DFT results

| compound | symmetry | functional | result |
|---|---|---|---|
| Co2SiO4 | Fddd | DFT-r2SCAN | altermagnetic (AM) stabilisation energy ΔE = min(E<sub>non</sub>-AM) − min(E<sub>AM</sub>) -2.5 meV per magnetic atom |
| dibarium ferrite | P1, No. 1 | DFT-r2SCAN | altermagnetic (AM) stabilisation energy ΔE = min(E<sub>non</sub>-AM) − min(E<sub>AM</sub>) -63.5 meV per magnetic atom |
| MnTaO<sub>4</sub> | I4<sub>1</sub>md, No. 109 | r²SCAN+U | altermagnetic (AM) stabilisation energy ΔE = min(E<sub>non</sub>-AM) − min(E<sub>AM</sub>) -61.4 meV per magnetic atom |
| SrCe2Se4 | I-42d | DFT-r2SCAN | altermagnetic (AM) stabilisation energy ΔE = min(E<sub>non</sub>-AM) − min(E<sub>AM</sub>) -16.0 meV per magnetic atom |
| MnSiO<sub>4</sub> | I4<sub>1</sub>md, No. 109 | DFT-r2SCAN | altermagnetic (AM) stabilisation energy ΔE = min(E<sub>non</sub>-AM) − min(E<sub>AM</sub>) 0.0 meV per magnetic atom; average altermagnetic spin splitting 0.104 eV; largest altermagnetic band splitting 0.51 eV |
| CuPdO2 | I41/amd | r²SCAN+U | altermagnetic (AM) stabilisation energy ΔE = min(E<sub>non</sub>-AM) − min(E<sub>AM</sub>) -3.4 meV per magnetic atom |
| FeRu | P63/mmc | DFT-r2SCAN | altermagnetic (AM) stabilisation energy ΔE = min(E<sub>non</sub>-AM) − min(E<sub>AM</sub>) -41.7 meV per magnetic atom |
| MgV<sub>3</sub>Si<sub>2</sub>O<sub>8</sub> | C2/c, No. 15 | r²SCAN+U | altermagnetic (AM) stabilisation energy ΔE = min(E<sub>non</sub>-AM) − min(E<sub>AM</sub>) -1.4 meV per magnetic atom |
| CrGeO<sub>3</sub>(OH) | Cc, No. 9 | DFT-r2SCAN | altermagnetic (AM) stabilisation energy ΔE = min(E<sub>non</sub>-AM) − min(E<sub>AM</sub>) -2.3 meV per magnetic atom |
| Ti<sub>2</sub>IrO<sub>6</sub> | P2<sub>1</sub>/c, No. 14 | r²SCAN+U | altermagnetic (AM) stabilisation energy ΔE = min(E<sub>non</sub>-AM) − min(E<sub>AM</sub>) 0.0 meV per magnetic atom |
| CrTcO<sub>4</sub> | I4<sub>1</sub>md, No. 109 | DFT-r2SCAN | altermagnetic (AM) stabilisation energy ΔE = min(E<sub>non</sub>-AM) − min(E<sub>AM</sub>) -47.5 meV per magnetic atom |
| copper monoxide | I4<sub>1</sub>/acd, No. 142 | r²SCAN+U | altermagnetic (AM) stabilisation energy ΔE = min(E<sub>non</sub>-AM) − min(E<sub>AM</sub>) -13.7 meV per magnetic atom |
| cupric molybdate | I4<sub>1</sub>md, No. 109 | r²SCAN+U | altermagnetic (AM) stabilisation energy ΔE = min(E<sub>non</sub>-AM) − min(E<sub>AM</sub>) -5.0 meV per magnetic atom |
| CsMn<sub>2</sub>TeF<sub>3</sub> | I-4m2, No. 119 | DFT-r2SCAN | altermagnetic (AM) stabilisation energy ΔE = min(E<sub>non</sub>-AM) − min(E<sub>AM</sub>) -17.8 meV per magnetic atom |
| perovskite CuSeO3 | Pnma | r²SCAN+U+rVV10 | altermagnetic (AM) stabilisation energy ΔE = min(E<sub>non</sub>-AM) − min(E<sub>AM</sub>) -5.8 meV per magnetic atom |
| CrTi2O6 | I41md | r²SCAN+U | altermagnetic (AM) stabilisation energy ΔE = min(E<sub>non</sub>-AM) − min(E<sub>AM</sub>) -46.5 meV per magnetic atom |